Calculated properties

Compound	Space group	Case	Method	Remark	Result
quartz (SiO<sub>2</sub>)	P3<sub>2</sub>21, trigonal	germanium–nitrogen complex (Ge<sub>Si</sub>–N<sub>O</sub>), charge 0, spin 1/2, about C1 symmetry, nucleus: O with 2 Si at 1.61 Å, 3.13 Å from the atom with the most spin	DD-PBE0 on HSE06 geometries	-	isotropic ¹⁷O hyperfine coupling a -1.08 MHz; axial ¹⁷O hyperfine coupling b (A∥ = a + 2b) -0.63 MHz; quadrupole coupling eQVzz/h of ¹⁷O -5.60 MHz; net spin on the atom (in its Voronoi cell) 0.002 electrons
Rh(111) (clean surface)	-	As atom (bonded to 3 Rh of the surface) of reacted AsH3 (split into As (on Rh) and 3 × H (on Rh)), θ = 1.01 nm⁻²	r2SCAN ΔSCF on r2SCAN+rVV10 geometries	not checked against measurements; other products may be lower	core-level As 3d5/2 binding-energy shift (relative to As bonded to 3 H in gaseous AsH3, after adding the adsorbate-free surface's work function) -3.35 eV; initial-state part of the As 3d5/2 shift (relative to As bonded to 3 H in gaseous AsH3, after adding the adsorbate-free surface's work function) 0.99 eV; final-state (screening) part of the As 3d5/2 shift (relative to As bonded to 3 H in gaseous AsH3, after adding the adsorbate-free surface's work function) -4.34 eV
substrate-free ultrathin HfO<sub>2</sub> film (polar orthorhombic Pmn21 parent phase, (011) orientation, 4 cation layers)	-	indices referred to a 3.4 × 5.1 × 3.8 Å cell, clean surfaces, faces labeled by the as-cut polarization	r2SCAN+rVV10	not checked against measurements; the film left that phase as it relaxed, and what it became depends on the search	spacing between cation layers 1 and 2 (counted from the polarization's positive face) 3.164 Å; spacing between cation layers 2 and 3 (counted from the polarization's positive face) 3.155 Å; spacing between cation layers 3 and 4 (counted from the polarization's positive face) 3.164 Å
polar orthorhombic (Pca21) Hf<sub>0.5</sub>Zr<sub>0.5</sub>O<sub>2</sub> with Sc on 6.25% of the cation sites and compensating vacancies on 1.56% of the O sites	-	Hf<sub>15</sub>Zr<sub>15</sub>Sc<sub>2</sub>O<sub>63</sub> SQS (one configuration), (111) film strained biaxially by 0%, collective polarization reversal, anions crossing the cation planes, Pbcm-mediated	HSE06 on r2SCAN+rVV10 geometries	not checked against measurements	switching barrier 177.8 meV per formula unit